Calculated properties

| Crystal | Symmetry | Functional | Lowest optical vibration at Γ [cm⁻¹] | Highest vibration at Γ, with the longitudinal shift [cm⁻¹] | Static permittivity across the layers |
|---|---|---|---|---|---|
| BiAsO3 | P21/c | r2SCAN+D4 | 42 | 752 | 21.29 |